crystal; system; theory; remark; total energy relative to the ferroelectric orthorhombic (Pca2_1) film [meV per formula unit]
Ti-substituted Pbca ZrO2 (antipolar orthorhombic), Ti/(all cations) = 12.5%; clamped to the polar phase's (001) plane at 0% biaxial strain, in its own lowest orientation, one quasi-random Zr28Ti4O64 cell; LDA; not checked against measurements; -8.7
antipolar Pbca-Hf0.5Zr0.5O2 with 6.25% of the host cations replaced by lanthanum and 6.25% by tantalum; clamped to the polar phase's (001) plane at -2% biaxial strain, in its own lowest orientation, one quasi-random Hf14Zr14La2Ta2O64 cell; HSE06 on r2SCAN+rVV10 geometries; not checked against measurements; -41.2
monoclinic HfO2, space group P21/c, doped with lanthanum (12.5% of cation sites) and containing 3.12% compensating oxygen vacancies; clamped to the polar phase's (001) plane at +2% biaxial strain, in its own lowest orientation, one quasi-random Hf28La4O62 cell; HSE06 on r2SCAN+rVV10 geometries; "not checked against measurements; the polar phase is strongly distorted"; -45.8
monoclinic (P21/c) ZrO2 with Ce on 6.25% of the cation sites; clamped to the polar phase's (001) plane at +3% biaxial strain, in its own lowest orientation, one quasi-random Zr30Ce2O64 cell; r²SCAN; not checked against measurements; -96.5
monoclinic Hf0.5Zr0.5O2, space group P21/c, doped with magnesium (6.25% of cation sites) and containing 3.12% compensating oxygen vacancies; clamped to the polar phase's (001) plane at -2% biaxial strain, in its own lowest orientation, one quasi-random Hf15Zr15Mg2O62 cell; HSE06 on r2SCAN+rVV10 geometries; not checked against measurements; -52.3
antipolar o-phase of ZrO2 with space group P 2_1/b 2_1/c 2_1/a (Pbca); clamped to the polar phase's (101) plane at +1% biaxial strain, in its own lowest orientation; r2SCAN+rVV10; not checked against measurements; -9.9
Hf0.5Zr0.5O2 in the tetragonal P42/nmc structure with Be replacing 3.12% of the cations, charge-balanced by vacancies on 1.56% of the O sites; clamped to the polar phase's (001) plane at -2% biaxial strain, in its own lowest orientation, one quasi-random Zr16Hf15BeO63 cell; PBEsol; the same calculation in r2SCAN+rVV10 missed its lab check; 9.8
tetragonal (P42/nmc) HfO2 with Mg on 6.25% of the cation sites and compensating vacancies on 3.12% of the O sites; clamped to the polar phase's (111) plane at +2% biaxial strain, in its own lowest orientation, one quasi-random Hf30Mg2O62 cell; r²SCAN; "the same calculation in r2SCAN+rVV10 missed its lab check; the tetragonal cell is distorted, and is tetragonal only on average"; 3.7